Crystal  Case  Functional  Binding energy of a single interstitial C atom [eV]  Relaxation volume of one C interstitial [Å^3]  Change in total magnetization of the cell upon insertion of one C atom [Bohr magnetons]
low-pressure Mg3BN3  carbon at an interstitial site  r²SCAN  -3.95  13.5  2